Task: estimate the r²SCAN result for a nitrogen-for-oxygen substitution (N$_{O}$) (site 5 of 5) in NaTePO$_{5}$ (P$\bar{1}$) (sublattice concentration 1/20).
Answer: net magnetic moment of the simulation cell (spin only) 1 μ_B and largest atomic spin magnetic moment 0.502 μ_B

Task: estimate the r²SCAN result for a lead-for-indium substitution (Pb$_{In}$) in InCd$_{2}$AgS$_{4}$ (I$\bar{4}$2m) (sublattice concentration 1/5) (remark: doubtful: the moment doesn't fit the electron count, so bands are partly filled on this k-mesh).
Answer: net magnetic moment of the simulation cell (spin only) 0.750 μ_B and largest atomic spin magnetic moment 0.120 μ_B